DFT results

2H-MoTe2 (P63/mmc, No. 194), Pd_i center, optimal growth conditions for doping, Pd at -0.41 eV on a chemical-potential scale where the pure element is 0 by r2SCAN+rVV10 with HSE06 band edges (remark: a lower state may be missing; not checked against measurements) => formation energy E_f of the defect with charge 0 for a Fermi level at the top of the valence band 1.17 eV, defect formation energy E^f for a mid-gap Fermi level 1.17 eV